Simulation summary

compound & space group & system & functional & ionisation energy [eV] \\
\hline
Ta2O5(010) surface & Pmmn, no. 59 & O-terminated, with TaO beneath, from the bulk band edges & r2SCAN meta-GGA & 7.19 \\
ordered Ba2Ge0.5Si0.5S4(100) surface & Pmc21, no. 26 & S-terminated, with Ba2GeS2 beneath, from the bulk band edges & HSE06 hybrid DFT & 6.31 \\
Ba8Ni6N7(010) surface & C2/c, no. 15 & terminated by 2 Ba, with 2 N beneath, from the bulk band edges & r2SCAN meta-GGA & 2.34 \\
TlPd2Se3(0001) surface & P-3m1, no. 164 & Tl-terminated, with 3 Se beneath, from the bulk band edges & r2SCAN meta-GGA & 4.68 \\
GaMo4Se8 & F-43m & (111) surface, ending in Mo over 3 Se, from the bulk band edges & r2SCAN meta-GGA & 3.70 \\
SbO(SO4) & P-1, no. 2 & (010) face, O-terminated, with S and O beneath, from the bulk band edges & r2SCAN meta-GGA & 8.06 \\
BaSrMgSbP & Cmc21 & (010) surface, ending in Ba over P, from the bulk band edges & HSE06 hybrid DFT & 2.27 \\
KCN(010) surface & Pmmn, no. 59 & KCN-terminated, with KCN beneath, from the bulk band edges & HSE06 hybrid DFT & 7.29 \\
Bi2O2(TeO3) & Aem2 & (100) surface, ending in 2 O over Bi, from the bulk band edges & HSE06 hybrid DFT & 6.00 \\
CaReO4Cl·2H2O(110) surface & Cmcm, no. 63 & Ca-terminated, with O beneath, from the bulk band edges & r2SCAN meta-GGA & 6.80 \\
Nb2PS10(021) surface & P21212, no. 18 & P-terminated, with S, S and 8 S beneath, from the bulk band edges & r²SCAN+rVV10 & 5.57 \\
Cs2WS4 & Pnma & (101) surface, ending in Cs over 2 S and S, from the bulk band edges & r²SCAN+rVV10 & 5.23 \\
HgBeSe2 & I-42d & (101) surface, ending in half a plane of Hg over Se, from the bulk band edges & HSE06 hybrid DFT & 6.15 \\
KYGeS4(10-4) surface & P21, no. 4 & terminated by K (out of K2Y2), with S, half a layer of K2Y2, Ge, 3 S, S, 3 S, Ge, KY2 (out of K2Y2) and Ge beneath, from the bulk band edges & HSE06 hybrid DFT & 4.60 \\
ZnPtF6(0001) surface & R-3, no. 148 & terminated by half a layer of Zn, with 3 F beneath, from the bulk band edges & HSE06 hybrid DFT & 10.92 \\
BaAgSF(102) surface & P4/nmm, no. 129 & AgF-terminated, with BaS beneath, from the bulk band edges & HSE06 hybrid DFT & 4.68 \\